With HSE06-D3(BJ)//r2SCAN+rVV10, we obtain for the etch step (*O)3SiBr + HF(g) → (*O)2SiBrF + *OH (HF breaking the Si-O back bond) on α-cristobalite SiO2(101) with 4.9 single silanols per nm² (1.63 nm² cell) (remark: not checked against measurements) an adsorption energy before reaction (negative if bound) of -0.58 eV, a reaction energy (from the separated reactants to the product) of 0.76 eV and a reaction energy (from the separated reactants to the product, at the best site found) of -0.30 eV.
With RPBE//r2SCAN+rVV10, we obtain for the reaction GeH2(g) → GeH2* (addition to dangling bonds; the Ge atom bridges the two sites) at two neighbouring rebonded atoms at a step's foot (bare Si and bare Si) on otherwise H-covered Si(001)-2×1 with rebonded SB steps (4.73 nm² cell) (remark: not checked against measurements; its electronic state is in doubt; one of the step's bonds has already formed) an adsorption energy before reaction (negative if bound) of -1.63 eV.